DFT results

formula  space group  system  theory  remark  result
atomic N adsorbed on hydroxylated β-Ga2O3(010), with 5.8 terminal OH and 5.8 bridging OH per nm²  -  coverage 0.73 per nm²  rev-vdW-DF2//r²SCAN+rVV10  not checked against measurements; at best metastable, as a reacted form is lower in r2SCAN+rVV10; a bond of the surface opens  adsorption energy (negative if bound) -1.56 eV; adsorption energy (against half a free N2 molecule) 3.60 eV
initially bare MgO(100) after substitution of 2.8 O per nm², each by 2 F  -  1.41 nm² cell  HSE06//r²SCAN+rVV10  a rebuilt layer, which a real surface needn't reach  highest occupied level of the slab's upper half (relative to vacuum) -7.13 eV; lowest unoccupied level of the slab's upper half (relative to vacuum) -1.45 eV
Si2Zr  No. 63  V_Si  DFT-PBEsol  the same calculation in r2SCAN missed its lab check on diffusion in compounds  effective formation energy (stoichiometric crystal at 300 °C) 1.26 eV
bare monoclinic HfO2(-111)  -  reacted SiMe2(NMe2)2 (split into C4H12NSi (on Hf and O) and C2H6N (on Hf)), coverage 0.76 per nm²  r²SCAN on r²SCAN+rVV10 geometries  other products may be lower  shift of the vacuum level by the adsorbate (relative to the adsorbate-free surface) -0.97 eV
C  Fd-3m  recoiling C atom, bonded to 4 C, 184-atom cell at 0 K, kicked along [-1 -0.52 -0.09], 43° from pointing at a bonded neighbour, on a line that passes 0.8 Å from the C atom 2.4 Å ahead, one trajectory after a recoil of 39.1 eV  PBEsol on r²SCAN geometries  not checked against measurements  energy stored in the relaxed damage 11.19 eV
gas-phase oxidative addition Ir(EtCp) + HCl → IrH(EtCp)Cl  -  -  CCSD(T)//ωB97X-D3(BJ)  the same calculation in ωB97M-V missed its lab check on transition metals' reaction enthalpies; strong spin-orbit coupling is left out  reaction enthalpy at 298 K -361.5 kJ/mol
amorphous In-Ga mixed oxide with a molar In-to-Ga ratio of 2:1  -  In atom (neighbours O at 2.06, 2.09, 2.17, 2.17 and 2.46 Å; nearest metal Ga at 3.11 Å; 3.68 Å from the defect) at an O vacancy holding one H (charge 0; as H on metal; the missing O was bonded to 2 In and 1 Ga; nearest metals In at 1.9 Å, In at 2.0 Å, Ga at 2.7 Å, In at 3.4 Å and In at 3.6 Å)  HSE06 on r²SCAN geometries  a learned potential made the glass; it may ionize in a larger cell; this form is never the stable one in HSE06  net s spin on the atom (in its PAW sphere) 0.010 electrons; net p spin on the atom (in its PAW sphere) 0.016 electrons; net d spin on the atom (in its PAW sphere) 0.009 electrons
amorphous Ga-Zn oxide (Ga:Zn = 5:1)  -  metal atom (of those within 4 Å) whose 1s level changes most at interstitial H (charge +1)  r²SCAN ΔSCF  not checked against measurements; a learned potential made the glass; without the cell's charged background, about 0.2 eV higher per unit of positive charge; some sites include a lasting rearrangement of the glass  core-level Ga 2p binding-energy shift (relative to its element's mean in the defect-free film, mean over 4 sites where that is Ga) 0.18 eV; core-level Ga 2p binding-energy shift (relative to its element's mean in the defect-free film, lowest of 4 sites where that is Ga) -0.09 eV; core-level Ga 2p binding-energy shift (relative to its element's mean in the defect-free film, highest of 4 sites where that is Ga) 0.46 eV; core-level Zn 2p binding-energy shift (relative to its element's mean in the defect-free film, mean over 4 sites where that is Zn) 0.21 eV; core-level Zn 2p binding-energy shift (relative to its element's mean in the defect-free film, lowest of 4 sites where that is Zn) -0.55 eV; core-level Zn 2p binding-energy shift (relative to its element's mean in the defect-free film, highest of 4 sites where that is Zn) 0.97 eV
clean amorphous InGaZnO4 surface  -  etch step *In + *OH + HBr(g) → *In-Br + H2O(g) (HBr turning OH into H2O, with its Br going to In; once the site has reacted with 1 HBr), 1.16 nm² cell  RPBE//r²SCAN+rVV10  not checked against measurements; one patch of a glass that a learned potential made; other bonds change too; the reference surface relaxed to a lower form  reaction energy (from the separated reactants to the separated products) -0.37 eV; reaction energy (from the separated reactants to the adsorbed products, before desorption) -1.24 eV; desorption energy of the gaseous product 0.87 eV
Si vacancy on the Ni/Si-terminated (111) surface of L1_2 Ni3Si  -  ideal cut  RPBE  not checked against measurements; its lowest form is Ni vacancy plus Ni on Si's site; uses lower magnetic states in which it wasn't relaxed  effective formation energy (against the bulk, stoichiometric crystal at 300 °C) 1.41 eV
gas-phase dissociative ionization e⁻ + SiCpH3 → SiH3 + Cp⁺ + 2 e⁻  -  -  ωB97M-V//ωB97X-D3(BJ)  not checked against measurements  thermochemical threshold energy at 0 K 11.32 eV
Σ31 (651)[-111] symmetric tilt grain boundary in bcc Ta  -  -  DFT-r2SCAN  not checked against measurements; may depend on the cell's size  work of separation 4.39 J/m²
amorphous In-Ga mixed oxide with a molar In-to-Ga ratio of 1:1  -  In atom (bonded to 7 O; 3.89 Å from the defect) at interstitial H (charge -1; as H on metal; nearest metals Ga at 1.7 Å, In at 2.0 Å, In at 2.7 Å, Ga at 3.0 Å and In at 3.6 Å)  HSE06 on r²SCAN geometries  such values missed their lab check, which had only other elements; a learned potential made the glass; usually not the lowest form at this charge  quadrupole coupling C_Q of ¹¹⁵In -368 MHz
gas-phase dissociative ionization e⁻ + GeH3Me → GeH2Me⁺ + H + 2 e⁻  -  -  PBE0-D3(BJ)//ωB97X-D3(BJ)  not checked against measurements  thermochemical threshold energy at 0 K 10.78 eV
m-phase ZrO2 (P21/c) with a silicon content of 3.12% of all cations  -  stress-free, one quasi-random Zr31SiO64 cell  DFT-r2SCAN  not checked against measurements  energy relative to the polar Pca21 phase -47.7 meV per formula unit
H in place of one W atom in the top plane of the W(110) surface  -  H sits at the side of the vacancy, whose formation is included  rev-vdW-DF2  this method missed its lab check on pure metals; metastable, as the impurity lies lower away from the site  substitution energy (H taken from gaseous ½ H2, W returned to solid W) 1.03 eV; segregation energy (from the like site 4.4 Å deep, negative if this site is favored) -1.98 eV